Simulation summary

When charge-compensated Mo-doped monoclinic Hf0.5Zr0.5O2 (P21/c) with Mo on 12.5% of the metal sites and metal vacancies on 6.25% of the metal sites (zero stress, one Zr14Hf12Mo4O64 special quasirandom structure (SQS)) is calculated with r²SCAN+rVV10 (remark: not checked against measurements), the relative energy with respect to the ferroelectric Pca2_1 phase is -71.7 meV per formula unit.

When the gas-phase dissociative ionization e⁻ + ReOBr → ReO + Br⁺ + 2 e⁻ is calculated with r²SCAN-D4//ωB97X-D3(BJ) (remark: not checked against measurements; a ground state's spin is unsure; lacks the spin-orbit correction), the thermochemical threshold Eth(0 K) is 16.23 eV.

We ran LAK on r²SCAN geometries on Sb-doped InGaZnO4 (R3m, 25% of Ga sites substituted, 3.1×10²¹ cm⁻³) (crystalline, separate Ga and Zn layers, periodic dopants (q = 0), undoped r2SCAN cell, w/o SOC) (remark: not checked against measurements) and found that its shift of the valence band maximum on doping, referenced to the host atomic cores is 0.016 eV, its spectral weight retained by the valence band edge is 86 % and its antimony character of the valence band edge is 0.3 %.

We ran r²SCAN+rVV10 on an isolated slab with 6 metal-atom layers built from bulk P21/c ZrO2 in the (010) orientation (2 added O (peroxo) per side per 27 Å² cell) (remark: not checked against measurements) and found that its Δd_1,2/d_bulk (cation layers counted from the surface, average of both surfaces) is -9.2 %, its Δd_2,3/d_bulk (cation layers counted from the surface, average of both surfaces) is 1.7 % and its Δd_3,4/d_bulk (cation layers counted from the surface, average of both surfaces) is -0.6 %.